[LDA] Heusler LiPd2Ge (Fm-3m, #225), neutral vacancy on the Ge sublattice (V_Ge), 32 atoms/cell: density of states within about 0.4 eV of the Fermi level = 0.463 states/eV per atom